## cubic lead ruthenium oxide Pb4Ru4O13(111) surface (space group #216)
r2SCAN+rVV10 results
surface formation energy: 1.11 J/m²

## hexagonal cesium molybdenum selenide CsMo3Se3(10-10) surface (space group #176)
r2SCAN+rVV10 results
surface formation energy: 0.29 J/m²

## rhombohedral Ba3Sr3Sc2Ir2O12(10-11) surface (space group #155)
r2SCAN meta-GGA results
remark: may be polar
surface formation energy: 1.32 J/m²

## BaIrSi3 (space group I4mm), (001) surface
r2SCAN meta-GGA results
surface formation energy: 1.08 J/m²

## monoclinic calcium nickel silicide Ca2NiSi2(20-1) surface (space group #12), nonmagnetic calculation
r2SCAN meta-GGA results
surface formation energy: 0.59 J/m²

## monoclinic Bi3GeVMoO12(100) surface (space group #3)
r2SCAN meta-GGA results
surface formation energy: 0.59 J/m²

## tetragonal lead hafnium oxide PbHf2O6(101) surface (space group #136)
r2SCAN+rVV10 results
surface formation energy: 1.61 J/m²

## orthorhombic Pd3Pb3Bi4 intermetallic (space group #63), (010) slab
r2SCAN+rVV10 results
surface formation energy: 0.69 J/m²